DFT results

TaNb6 (I4/mmm) | PBEsol | density of states N(E) averaged over approximately EF ± 0.2 eV 1.494 states/eV per atom